Simulation summary

When Ga5P4Sb in Imm2 is calculated with BLYP, the average volume per atom is 23.7 Å³/atom.
When wurtzite InP (+4.5% [11-20]/[0001] shear strain) is calculated with AM05, the E(ε) − E(0) is 4.398 meV per atom and the tangential stress is 1.224 GPa.
We ran r²SCAN on SrCa2TeO6 in R-3, No. 148 and found that its heat of formation is -2.53 eV/atom.
When Cs3As2Cl9 in P-3m1, No. 164 is calculated with DD-r2SCANH, the calculated band gap is 4.41 eV.
When TiZrMoIr in F-43m (on the lattice of TiTaMoIr) is calculated with HSE, the calculated band gap is 0.00 eV.
When BaPtInSn2 in Imm2, No. 44 is calculated with HSE, the heat of formation is -0.74 eV/atom.
We ran r2SCAN+D3(BJ) on MgAu2F8 in C2/m, No. 12 (biaxially strained by -1.5% in the (001) plane) and found that its E(ε) − E(0) is 2.868 meV per atom and its mean biaxial stress (tension positive) is -2.328 GPa.
When V5Mo in P-3m1, No. 164 (+2.4% biaxial (0001) strain at constant perpendicular cell length) is calculated with GGA-PBEsol, the N(E) within ~0.2 eV of E_F is 1.464 states/eV per atom, the E(ε) − E(0) is 20.31 meV per atom and the mean biaxial stress (tension positive) is 9.563 GPa.
We ran WC on HfTiNbAu in P4mm and found that its heat of formation is -0.29 eV/atom.
We ran r²SCAN on Mg2Cd2Hg2TeS5 in C2, No. 5 and found that its average volume per atom is 26.2 Å³/atom.
When La6WO12 in R-3 is calculated with r²SCAN, the average volume per atom is 16.0 Å³/atom.
We ran r2SCAN+D3(BJ)-ATM on NaBa2AgBr6 in R3, No. 146 and found that its average volume per atom is 33.9 Å³/atom.
When Zn2Ga2O5 in R3m, No. 160 (+3% biaxial (10-10) strain at constant perpendicular cell length) is calculated with HSE (remark: without LO-TO splitting), the maximum zone-center phonon frequency (no LO-TO splitting) is 631 cm⁻¹.
When Ag4NiAu in P4/mmm, No. 123 is calculated with MACE-MPA-0 (machine-learned potential), the bulk modulus B_0 is 97 GPa.
When Zr3B4 in Immm, No. 71 is calculated with HSE, the lowest Γ-point phonon frequency excluding acoustic modes (imaginary reported as negative) is 201.2 cm⁻¹.
When NbCoRuSi2 in I-4m2 is calculated with PET-OMat-S (machine-learned potential) (remark: without LO-TO splitting), the maximum zone-center phonon frequency (no LO-TO splitting) is 553 cm⁻¹.